Computed values

| Formula | Space group | Theory | Result |
|---|---|---|---|
| Li2Mg2GeO5 | Cmc21 | DFT (r2SCAN) | density 3.23 g/cm³; energy above competing phases 100 meV/atom; cohesive energy 4.85 eV/atom |
| KLi2Bi | R-3m | DFT (r2SCAN) | formation energy -0.60 eV/atom |
| K2CuCdF6 | P4/mmm | DFT (r2SCAN) | largest atomic moment 0.79 μB; magnetisation 0.00 T |
| TlI2 | P-3m1 | r2SCAN+rVV10 | density 6.56 g/cm³; energy above competing phases 116 meV/atom; cohesive energy 2.13 eV/atom; states at Fermi level 0.83 per eV per atom |